indium vacancy with 2 incorporated hydrogen atoms near the interface of amorphous HfO2 on amorphous In2O3, 3.0 Å from interface 1 on the amorphous In2O3 side / HSE06 (remark: one site in one model; includes a wider rearrangement of the stack; not checked against measurements) / energy of reaction for passivation, atoms referenced to H2 molecules, Fermi energy at midgap of a-In2O3 (negative = exothermic) -4.60 eV
an O vacancy with added 2 H near the interface of Si4O5N2 on Si(001), 0.6 Å into the amorphous Si4O5N2 from interface 1 / HISS (remark: one site in one model; not checked against measurements) / passivation energy relative to H2 molecules (negative if exothermic) with the Fermi level at Si midgap -2.12 eV